[r2SCAN+rVV10] α-cristobalite SiO2(101) with 4.9 single silanols per nm², Cl atom (in Cl3H2NW; bonded to W; one of 3 alike) of the adsorbed product of the step O-WCl4* + NH3 → O-WCl3(NH2)* + HCl (earlier: WCl5 binds at O-H and loses Cl as HCl), coverage 0.61 per nm² (remark: the product may have lower forms): internuclear distance of the chlorine-tungsten bond = 2.31 Å, vertical distance above the highest heavy atom of the adsorbate-free surface = 2.7 Å